Simulation summary

## In(NO3)3 (space group Cc)
r2SCAN results
CBM effective mass: 13.00 m_0

## RbCdBrCl2 (space group P4/mmm)
r2SCAN+rVV10 results
CBM effective mass: 0.25 m_0

## CsZnPdF6 (space group Imma)
r2SCAN results
CBM effective mass: 6.90 m_0

## Rb3CrF7 (space group P4/mbm)
r2SCAN+U results
CBM effective mass: 26.00 m_0

## K2Pb2Se2S (space group C2/m)
r2SCAN+rVV10 results
CBM effective mass: 0.43 m_0

## MnAl2I4Br4 (space group C2/m)
r2SCAN+U+rVV10 results
CBM effective mass: 1.20 m_0

## ZnPtTeO6 (space group P-31c)
r2SCAN results
CBM effective mass: 0.41 m_0

## Ac2BiH3 (space group C2/m)
r2SCAN results
CBM effective mass: 0.48 m_0

## Cd3BeSe4 (space group P-43m)
r2SCAN+rVV10 results
CBM effective mass: 0.15 m_0

## C9H17NO4 (space group P21)
r2SCAN+rVV10 results
CBM effective mass: 2.10 m_0

## MgHfNi2Bi2 (space group I-42d)
r2SCAN results
CBM effective mass: 0.64 m_0

## LiGd3SiS7 (space group P6_3)
r2SCAN results
CBM effective mass: 1.40 m_0

## Rb2TbErSe4 (space group P2/m)
r2SCAN+rVV10 results
CBM effective mass: 0.52 m_0

## KBiP2S7 (space group P2_1/c)
r2SCAN+rVV10 results
CBM effective mass: 1.40 m_0

## Rb2TlIrO4 (space group I-4m2)
r2SCAN results
CBM effective mass: 1.80 m_0

## CsAcMnTe3 (space group P21/m)
r2SCAN+rVV10 results
CBM effective mass: 1.40 m_0

## ZrSe2Br2 (space group P-1)
r2SCAN+rVV10 results
CBM effective mass: 3.00 m_0

## BiMgGaS4 (space group Imma)
r2SCAN results
CBM effective mass: 0.24 m_0

## TiVMo2O6 (space group R3)
r2SCAN+U results
CBM effective mass: 9.00 m_0

## SrAg2SiSe2S2 (space group C2)
r2SCAN results
CBM effective mass: 0.26 m_0

## Li2AcInO4 (space group I-42m)
r2SCAN results
CBM effective mass: 0.42 m_0

## Sr6Br5Cl7 (space group Amm2)
r2SCAN+rVV10 results
CBM effective mass: 0.43 m_0

## HgMnTc2O8 (space group P-3m1)
r2SCAN+U+rVV10 results
CBM effective mass: 4.80 m_0

## Tl3Mn2Cl7 (space group I4/mmm)
r2SCAN+U+rVV10 results
CBM effective mass: 0.64 m_0